BaGe₅ (Imma) by DFT (r2SCAN) -> reflectivity at 450 nm 61 %, reflectivity at 550 nm 57 %, reflectivity at 633 nm 57 %, reflectivity at 650 nm 57 %
Mn₂Ni₃IrGa₂ (P-4m2) by DFT (r2SCAN) -> magnetization 1.11 T, spin polarization at the Fermi level -23 %
KInMo₂O₈ (Pnma) by DFT (r2SCAN) -> number of electrons in occupied 3p states per K atom 6.0, centre of gravity of the occupied K 3p states with respect to the top of the valence band -10.94 eV, number of electrons in occupied 5s states per In atom 0.5, centre of gravity of the occupied In 5s states with respect to the top of the valence band -5.22 eV, number of electrons in occupied 5p states per In atom 0.7, centre of gravity of the occupied In 5p states with respect to the top of the valence band -3.59 eV
BaNi₂Ir (R-3m) by DFT (r2SCAN) -> average Bader charge of Ba 1.26 e, average Bader charge of Ni -0.17 e, average Bader charge of Ir -0.92 e
Cu2GeTe3 (Imm2) by r²SCAN+rVV10 -> real dielectric function ε1(633 nm) 8.6, imaginary permittivity ε″ at 633 nm 6.3
CsY(BH₄)₄ (I4₁/a) by DFT (r2SCAN) -> effective mass of conduction electrons within the a–b plane 2.9 m_0, electron effective mass me* along the c direction 1.3 m_0
CaYGa (Pnma) by DFT (r2SCAN) -> modulus of rigidity (G) 19.4 GPa, elastic modulus (E) 48.4 GPa, Poisson's coefficient ν 0.25, volumetric mass density 4.08 g/cm^3, bulk modulus −V(∂P/∂V) 20.3 GPa, universal anisotropy factor AU 8.2
Ba₅B₄TeO₁₄ (P4/mnc) by r²SCAN shifted to the HSE06 gap -> ordinary refractive index at 589 nm 1.78, real part of the refractive index for E ∥ c at 589 nm 1.82
Pu₂Br₃F₂ (C2/m) by r²SCAN+U -> number of electrons in occupied 2p states per F atom 5.5, centre of gravity of the occupied F 2p states with respect to the top of the valence band -7.32 eV
YCoNiGe₂ (I-4m2) by DFT (r2SCAN) -> width of the hyperbolic region 0.00 eV, interband ε2 averaged over 800–2500 nm 20
Na3Li2IrO6 (C2/m) by hybrid DFT (HSE06) -> magnitude of the largest Ir magnetic moment within atomic spheres 0.83 μB, magnitude of the largest O magnetic moment within atomic spheres 0.21 μB
KBa2Al2F11 (I4/mmm) by r²SCAN shifted to the HSE06 gap -> RI (long-wavelength limit) 1.42, electronic dielectric constant 2.03, RI at 589 nm 1.43, birefringence in the long-wavelength limit 0.003, Δn(589 nm) 0.003, Abbe number 110